DFT results

r²SCAN predicts that barium rhodium antimonide (BaRh2Sb2) (P4/nmm, No. 129) has an electrons per atom (filled shells, Sb 5p) of 3.5 and a band centre from the Fermi level (filled shells, Sb 5p) of -3.43 eV.

r²SCAN predicts that strontium calcium germanide (Sr3CaGe2) (Ibam, No. 72) has an electrons per atom (filled shells, Ge 4s) of 1.7, a band centre from the valence band top (filled shells, Ge 4s) of -7.22 eV, an electrons per atom (filled shells, Ge 4p) of 4.4 and a band centre from the valence band top (filled shells, Ge 4p) of -0.91 eV.

r²SCAN with spin–orbit coupling gives Ba2B10O17 (P-1) a valence spin splitting of 0.00 meV, a valence spin splitting coefficient α of 0.00 eV Å, a conduction spin splitting of 0.00 meV and a conduction spin splitting coefficient α of 0.00 eV Å.

r²SCAN gives ZrNbW6 intermetallic (P4/mmm, No. 123) a permittivity at 633 nm (ε1) of -3.9 and a permittivity at 633 nm (ε2) of 22.

r²SCAN+U+rVV10 gives Tl2AgCrI6 (R3) a site moments (Cr) of 3.18 μB.

r²SCAN predicts that Nb2Mn3Rh intermetallic (P6_3/mmc, No. 194) has a log moment slope with log volume of 1.38 and a hydrostatic bulk modulus of 149 GPa.

r²SCAN predicts that Cu4Al3 (R-3) has an interband ε2 (3 eV) of 17 and an interband ε2 (5 eV) of 5.6.

r²SCAN+U gives barium chromium oxide (Ba3CrO5) (I4/mcm, No. 140) a gap slope with pressure of -6.4 meV/GPa, a calculated gap slope with log volume of 0.50 eV, a calculated least direct gap slope with log volume of 0.45 eV, a log moment slope with log volume of 0.07 and a hydrostatic bulk modulus of 77.3 GPa.

r²SCAN with spin–orbit coupling predicts that RbPb2YCl8 (P2/m) has a valence spin splitting of 0.00 meV, a valence spin splitting coefficient α of 0.00 eV Å, a conduction spin splitting of 0.00 meV and a conduction spin splitting coefficient α of 0.00 eV Å.

r²SCAN with spin–orbit coupling predicts that C10H6AgNO2 (P-1) has a valence spin splitting of 0.00 meV, a valence spin splitting coefficient α of 0.00 eV Å, a conduction spin splitting of 0.00 meV and a conduction spin splitting coefficient α of 0.00 eV Å.

r²SCAN shifted to the HSE06 gap predicts that YWN3 (Pmc21) has a calculated onset above band gap of 0.47 eV, an onset of direct absorption at 10 per μm of 3.54 eV, a direct absorption at 589 nm of 0.00 per μm and an efficiency of an ideal solar cell 0.5 μm thick by direct absorption of 3.4 %.

r²SCAN+rVV10 gives C12H8Br2CuN2O5 (P-1, No. 2) an electron density of states mass of 18 m_e, an effective density of conduction states at 300 K of 1.9e+21 per cm³, a distance to the next conduction band of its spin of 1.14 eV, a hole density of states mass of 17 m_e, an effective density of valence states at 300 K of 1.7e+21 per cm³ and a distance to the next valence band of its spin of 0.23 eV.

r²SCAN shifted to the HSE06 gap gives francium silver fluoride (Fr2AgF4) (Cmce, No. 64) a calculated onset above band gap of 0.49 eV, an onset of direct absorption at 10 per μm of 3.00 eV, a direct absorption at 589 nm of 0.00 per μm and an efficiency of an ideal solar cell 0.5 μm thick by direct absorption of 3.7 %.

r²SCAN predicts that Sc2MgHg intermetallic (Fm-3m, No. 225) has a mean Bader charge (Sc) of 1.32 e, a mean Bader charge (Mg) of 0.38 e and a mean Bader charge (Hg) of -3.01 e.

r²SCAN gives U3NpOs2 intermetallic (Cm, No. 8) a resistivity times mean free path along worst axis of 36.3 ×10⁻¹⁶ Ω m².

r²SCAN+U gives Ag3UI2F6 (C2/m, No. 12) an energy above hull of 16 meV/atom and a density of 5.77 g/cm³.

r²SCAN predicts that scandium hafnium zirconium nitride (ScHf4Zr3N8) (R-3m, No. 166) has a mean Bader basin volume (Sc) of 9.0 Å³, a mean Bader basin volume (Hf) of 10.9 Å³, a mean Bader basin volume (Zr) of 11.7 Å³ and a mean Bader basin volume (N) of 12.5 Å³.

r²SCAN predicts that PdAg2Au3 intermetallic (P2_1/m, No. 11) has a field gradient Vzz (Pd) of -1.38 ×10²¹ V/m², a field gradient's asymmetry (Pd) of 0.50, a quadrupole coupling size (Pd) of 22.1 MHz and a highest NQR line (Pd) of 6.34 MHz.

r²SCAN predicts that TaNb9 intermetallic (P4/mmm, No. 123) has an elastic constant (C11) of 251 GPa, an elastic constant (C12) of 142 GPa, an elastic constant (C13) of 139 GPa, an elastic constant (C33) of 253 GPa, an elastic constant (C44) of 12.9 GPa and an elastic constant (C66) of 17.8 GPa.

r²SCAN gives Ti3Cu2Al4 intermetallic (C2/m, No. 12) (remark: metallic, and in good metals electrons carry most of the heat) a bulk over shear modulus of 1.44, a longitudinal sound speed of 7.31 km/s, a transverse sound speed of 4.39 km/s, a mean sound speed of 4.86 km/s, a Debye temperature of 587 K and a minimum lattice thermal conductivity of 1.5 W/(m K).

r²SCAN predicts that Sr2Ge3O8 (P21/c) has a gap slope with pressure of 47.4 meV/GPa, a calculated gap slope with log volume of -2.42 eV, a calculated least direct gap slope with log volume of -2.36 eV and a hydrostatic bulk modulus of 50.9 GPa.

r²SCAN gives silver gold fluoride (Ag5AuF2) (I4/mmm, No. 139) a states at Fermi level with spin-orbit coupling of 0.16 per eV per atom.

r²SCAN+rVV10 gives cesium silver strontium bromide (Cs3Ag2SrBr9) (P-3m1, No. 164) an energy of formation of -1.45 eV/atom.

r²SCAN predicts that TiWRe intermetallic (Cmcm, No. 63) has a plasma frequency of 5.54 eV, a rms Fermi velocity of 6.78 ×10⁵ m/s, a resistivity times mean free path of 11.2 ×10⁻¹⁶ Ω m², a lowest plasma frequency of 4.18 eV, a highest plasma frequency of 6.46 eV and a resistivity times mean free path along best axis of 8.37 ×10⁻¹⁶ Ω m².

r²SCAN predicts that Zr3TiZn2 (P4/mmm) has a plasma frequency of 2.59 eV, a rms Fermi velocity of 2.61 ×10⁵ m/s, a resistivity times mean free path of 20.3 ×10⁻¹⁶ Ω m², a lowest plasma frequency of 2.03 eV, a highest plasma frequency of 2.83 eV and a resistivity times mean free path along best axis of 17.3 ×10⁻¹⁶ Ω m².

r²SCAN gives K2NaZnF6 (Fm-3m) a site moments (Zn) of 0.28 μB and a site moments (F) of 0.12 μB.

r²SCAN gives lithium rhodium phosphide (LiRhP) (P4/nmm, No. 129) a mean Bader basin volume (Li) of 3.7 Å³, a mean Bader basin volume (Rh) of 17.2 Å³ and a mean Bader basin volume (P) of 24.0 Å³.

r²SCAN gives Ir2PdAl3 intermetallic (P4/mmm, No. 123) (remark: metallic, and in good metals electrons carry most of the heat) an electronic thermal conductivity by Wiedemann Franz at 300 K of 120 W/(m K), a bulk over shear modulus of 2.02, a longitudinal sound speed of 5.58 km/s, a transverse sound speed of 3.05 km/s, a mean sound speed of 3.40 km/s, a Debye temperature of 423 K and a minimum lattice thermal conductivity of 1.1 W/(m K).

r²SCAN predicts that ruthenium oxide (Ru2O5) (C2/m, No. 12) has a largest spin moment within a sphere of 1.05 μB.

r²SCAN predicts that Ti4PdAg intermetallic (P4/mmm, No. 123) has a reflectance (450 nm) of 58 %, a reflectance (550 nm) of 60 %, a reflectance (633 nm) of 61 % and a reflectance (650 nm) of 61 %.

r²SCAN+U predicts that Ca2InMoO6 (P21/c) has an elastic constant (C11) of 242 GPa, an elastic constant (C12) of 121 GPa, an elastic constant (C13) of 105 GPa, an elastic constant (C22) of 274 GPa, an elastic constant (C23) of 109 GPa and an elastic constant (C33) of 259 GPa.

r²SCAN gives Ca2Co6P5 (I4/mmm) a mean Bader basin volume (Ca) of 11.8 Å³, a mean Bader basin volume (Co) of 11.2 Å³ and a mean Bader basin volume (P) of 16.3 Å³.